Computed values

| Formula | Space group | Case | Theory | Calculated smallest direct gap [eV] | experiment |
|---|---|---|---|---|---|
| ZrSiC2 | R3m | - | LDA | 0.977 | - |
| zinc-blende carborundum(110) surface | - | hydrogen-terminated film, 15.4 Å thick | HSE06+D3(BJ) | 2.628 | bulk SiC (cubic, F-43m): smallest direct gap = 6.0 eV (300 K) |
| CdAs(010) surface | Pbca | d_slab = 3.9 Å | HSE06@PBE | 1.457 | - |
| ordered Ga0.6Al0.4P0.6As0.4(11-20) surface | R3m | d_slab = 3.9 Å | GGA-PBE | 2.063 | - |